Calculated properties

Y4Bi3 in I-43d, #220, Cd substituting for Bi, substituted fraction x = 1/12
functional: PBEsol
ΔE_sub: 1.50 eV

Ba3FeSn2O9 in P-3m1, #164
functional: PBEsol+DMFT
largest long-lived d-shell local moment in the paramagnetic state: 3.899 Bohr magnetons
largest instantaneous d-electron local moment: 4.042 Bohr magnetons